Compound	Symmetry	Functional	N(E) within ~0.2 eV of E_F [states/eV per atom]
MoSiC2	P63mc	rVV10	0.442